First-principles data

| Formula | Space group | Case | Theory | Calculated maximum gap around the Fermi energy [eV] | Calculated HOMO-LUMO energy gap ΔE_HL [eV] | net spin magnetic moment per cell [Bohr magnetons] | Largest local magnetic moment (spin contribution) [Bohr magnetons] |
|---|---|---|---|---|---|---|---|
| Nb1 O5 V1 | C2/m, #12 | Sn on the Nb site (Sn_Nb), 1 in 6 | HSE06+D3(BJ) | 3.312 | 3.312 | 1 | 0.550 |